Task: estimate the r2SCAN+rVV10 with PBEsol's Born charges and ε∞ result for anatase TiO2 with 4 Zn for Ti and 8 Sb for Ti in 12 formula units (lowest arrangement found, stress-free, space group Cm, the ideal anatase cell's axes a ≤ b, single domain at 0 K and fixed strain) (remark: this method missed its lab check).
Answer: isotropic average of the static dielectric tensor 10.7, static εr (E ∥ a) 11.2, static permittivity εb 11.2 and static relative permittivity along the c axis 9.68

Q: What does r2SCAN + Kubo-Greenwood on PBEsol geometries give for palladium atoms randomly occupying nickel lattice sites in NiAl [Pm-3m, #221] (6.1 per 100 lattice sites, or 12% of the Ni sites, atoms at rest, averaged over directions) (remark: may be somewhat high, as the method gives the perfect crystal a resistivity too)?
A: The electrical resistivity in the T → 0 limit is 1.8 micro-ohm cm and the residual resistivity per unit defect concentration is 0.29 μΩ cm per % of sites.